Calculated properties

When B on Si's site next to Zr on Si's site in α-quartz SiO2 in P3221 (charge 0, spin 1/2, about C1 symmetry, nucleus: B with 4 O at 1.40 to 1.49 Å, part of the defect, 1.48 Å from the atom with the most spin) is calculated with r²SCAN on HSE06 geometries (remark: in a test radical the isotropic part was over 25% off the all-electron value), the isotropic ¹¹B hyperfine coupling a is -22.1 MHz and the axial ¹¹B hyperfine coupling b (A∥ = a + 2b) is -2.66 MHz.

When N on B's site next to N on B's site in h-BN in P63/mmc (at the measured lattice, charge -1, spin 1/2, about C1 symmetry, nucleus: B with 3 N at 1.46 to 1.49 Å, 2.5 Å from the atom with the most spin) is calculated with PBEsol on HSE06 geometries (remark: a lower, rearranged state exists), the isotropic ¹¹B hyperfine coupling a is 10.8 MHz, the axial ¹¹B hyperfine coupling b (A∥ = a + 2b) is 1.59 MHz, the quadrupole coupling eQVzz/h of ¹¹B is 2.55 MHz and the net spin on the atom (in its Voronoi cell) is 0.019 electrons.

When the vacancy–boron complex (VAl–BAl) in wurtzite AlN in P6$_3$mc (charge -1, spin 1, about C1 symmetry, nucleus: B with 4 N at 1.59 to 1.66 Å, part of the defect, 1.59 Å from the atom with the most spin) is calculated with PBEsol on HSE06 geometries, the isotropic ¹¹B hyperfine coupling a is -8.82 MHz, the axial ¹¹B hyperfine coupling b (A∥ = a + 2b) is 1.09 MHz, the quadrupole coupling eQVzz/h of ¹¹B is -0.42 MHz and the net spin on the atom (in its Voronoi cell) is -0.006 electrons.